We ran the study of a defect (r²SCAN, along one configuration coordinate) on Hg on Si's site in 24R-SiC (R3m) and found that its width of the defect's emission band at half its height, at 300 K is 0.33 eV and its defect's Huang-Rhys factor is 2.4.
We ran HSE on BaRh2Si9 (C2/c) and found that its computed band gap is 0.3 eV.